At the DFT-r2SCAN level, monoclinic C₂Fe₁₇Tb₂ (C2/m) shows a compression modulus of 148 GPa.

At the r2SCAN+U level, NaNi2IO6 (R-3) shows a compression modulus of 63 GPa.